Ba4Bi2Te (space group I-42d) (temperature: 600, bands: hse06, carriers: electrons, doping: 19) was studied in phonons at Γ and the response to a field (r²SCAN+rVV10), where its static permittivity entered in the AMSET transport calculation equals 18.7 and its effective polar phonon frequency in energy units equals 14 meV.